Q: What does ωB97X-D3(BJ) give for the reactant complex of the gas-phase reaction Al(CH3CH(CH3)O)(CH3)2 + B(OH)(OSiH3)2 → Al(OB(OSiH3)2)(CH3)2 + CH3CH(CH3)OH (singlet; second reactant: a molecular model of boron's hydroxyl; surface modeled: silica)?
A: The H–O distance (bond formed in the reaction) is 3.03 Å and the Mayer bond order of the H–O bond formed in the reaction is 0.00.